First-principles data

Calculations on substitutional N at the O site in a-InGaZnO with In:Ga:Zn = 2:1:2 (O site, original bond lengths Zn–O 1.88 Å, Ga–O 2.07 Å, In–O 2.16 and 2.34 Å, E_F at the CBM, referenced to ½N2 and ½O2) with r2SCAN meta-GGA (remark: a learned potential made the glass; not checked against measurements, and a related check on crystals missed; one site in one model) yield a defect formation energy E^f[X^q] for q = +1 of 5.32 eV and a defect formation energy E^f[X^q] for q = -1 of 4.20 eV. Calculations on gaseous ZnCl2(NMe3) (name: dichloro(trimethylamine)zinc) with ωB97M-V//ωB97X-D3(BJ) (remark: not checked against measurements) yield a VIE of 10.19 eV, an adiabatic ionization potential (cation consists of loosely bound fragments) of 8.49 eV, an EA_ad of 0.45 eV and a VDE of the anion of 1.62 eV. With rev-vdW-DF2//r2SCAN+rVV10, we obtain for bis(cyclopentadienyl)ruthenium adsorbed on a-WO3 surface (4.1 OH nm⁻²) representing the native oxide of tungsten (1.46 nm² supercell) (remark: not checked against measurements; one patch of a glass that a learned potential made) a molecular adsorption energy (negative if bound) of -0.88 eV. With PBEsol (partly with r2SCAN force constants) + T-matrix and Boltzmann transport, we obtain for Zn replacing B in c-boron nitride (q = +1, 2 unpaired spins, without phonon-carrier scattering) (remark: the same calculation in r2SCAN missed its lab check on dopants that give free carriers; the defect's scattering is probably a little low; leaves out scattering by the defect's spin or reorientation; rough, as its spin state depends on the k-points) a critical defect concentration for a 10% drop in κ_L at room temperature of 2.3e+18 cm^-3 and a critical defect concentration for a 50% drop in κ_L at room temperature of 4.5e+19 cm^-3. With transition-state theory with Eckart tunneling on ωB97M-V//ωB97X-D3(BJ), we obtain for the homogeneous gas reaction in which SiCl(CH3)3 and SiH2Cl2 swap ligands to yield SiCl2(CH3)2 and SiH2ClCH3 (remark: not checked against measurements) a log10 of the high-pressure-limit rate constant (cm³ molecule⁻¹ s⁻¹) at 100 °C of -48.0, a log10 of the high-pressure-limit rate constant (cm³ molecule⁻¹ s⁻¹) at 200 °C of -41.2, a log10 of the high-pressure-limit rate constant (cm³ molecule⁻¹ s⁻¹) at 300 °C of -36.7 and a log10 of the high-pressure-limit rate constant (cm³ molecule⁻¹ s⁻¹) at 400 °C of -33.5. With HSE06 hybrid DFT, we obtain for Zn replacing Ga in beta-gallium(III) oxide in C2/m, No. 12 (4i Wyckoff site, 4 O neighbours, mean distance 1.85 Å) (remark: a lower state may be missing; not checked against measurements) an emission bandwidth at room temperature for electron capture by a center of charge 0 of 0.68 eV. With transition-state theory on optB88-vdW//r2SCAN+rVV10, we obtain for the reaction C2H3O2* + H2 → AcOH + H* at a full inhibitor layer of acetic acid (bound by AcOH + OH* → C2H3O2* + H2O; 5.7 per nm²) on native cobalt oxide, modelled as wurtzite CoO(0001) with 5.7 bridging OH/nm² (surface cell area 1.40 nm², p = 10 Pa) (remark: r2SCAN+rVV10 missed its lab check on layers' densities and losses; a higher saddle may lie on the way; the saddle may be that of another motion; the top comes before the co-reactant splits; this method nearly closes the oxide's gap) an Arrhenius activation energy of the reaction from the adsorbed state at 250 °C of 0.94 eV, a base-10 logarithm of the unimolecular rate constant from the adsorbed state in s⁻¹ at 250 °C of 2.9, a log10 of the rate constant of the reverse reaction in s⁻¹ at 250 °C of 10.5 and a base-10 logarithm of the reactive sticking coefficient, 250 °C of -14.8. Calculations on an isolated pair of neutral Fe and Ru atoms (lowest electronic state found, spin-unrestricted) with scalar-relativistic PBE0 (remark: unlike r2SCAN's) yield a net number of unpaired electrons at 1.5 Å of 0.00. With CCSD(T)//ωB97X-D3(BJ), we obtain for the gas-phase dissociative ionization e⁻ + GeF2(NH2)2 → GeF2(NH2)⁺ + NH2 + 2 e⁻ (remark: not checked against measurements) a thermochemical threshold at 0 K of 12.34 eV. With DFT-LDA, we obtain for B-doped, O-deficient anatase TiO2 (2 B_Ti + 1 V_O in 12 f.u.) (stress-free P1 cell, most stable atomic arrangement found, axes from the ideal anatase lattice (a ≤ b), evaluated for a single domain at 0 K with strain clamped) (remark: the same calculation in r2SCAN+rVV10 missed its lab check) a large-signal ε_r (E ∥ b, ±1 MV/cm) of 32.1, an induced dipole moment per unit volume along b at 1 MV/cm (dielectrically stiffer sense) of 2.75 μC/cm2, an ESD at 1 MV/cm along b (stiffer bias polarity) of 1.37 J/cm³, a P(1 MV/cm) − P(0) along the softer sense of b of 2.75 μC/cm2 and a dielectric energy density at 1 MV/cm applied in the more easily polarised sense of the b axis of 1.38 J/cm³. With r2SCAN meta-GGA, we obtain for cubic zinc sulphide (ZnS) in F-43m, No. 216 a Bader charge of S (on the site beside 4 Zn) of -0.94 e and a Bader charge of Zn (on the site beside 4 S) of 0.94 e. With HSE06 hybrid DFT, we obtain for Si replacing P in indium phosphide (InP) (using elemental reference phases for the atomic chemical potentials) (remark: not checked against measurements) a defect formation energy at mid-gap of 1.80 eV, a thermodynamically stable charge state at E_F = E_VBM + E_g/2 of -1 e, an E_form at the VBM (q = 0) of 2.21 eV and an E_form at the VBM (q = -1) of 2.51 eV.